Calculated properties

Formula  Symmetry  Case  Theory  Calculated band-gap energy [eV]  measured
tetragonal bismuth(III) oxyiodide  -  -  r2SCAN+D3(BJ)  1.93  band gap = 1.79 eV (matlockite (PbFCl) type)
monoclinic PtCl₃I  C2/m  -2.4% biaxial strain in the (001) plane  TASK  0.88  -